DFT results

| Crystal | Case | Method | Remark | Initial-state part of the V 2p3/2 BE shift, referenced to V bonded to O and 3 Cl in gaseous VOCl$_3$ [eV] |
|---|---|---|---|---|
| α-cristobalite SiO2(101) with 4.9 single silanols per nm² | V atom (in Cl2HOV; bonded to O and 2 Cl, and to O of the surface) of the adsorbed product of the step O-VCl3* + H2O → O-VCl2(OH)* + HCl (earlier: VCl4 binds at O-H and loses Cl as HCl), coverage 0.61 per nm² | r2SCAN ΔSCF on r2SCAN+rVV10 geometries | not checked against measurements; the product may have lower forms; about the mean of a spin-split line; less sure for a transition metal in a compound | -1.26 |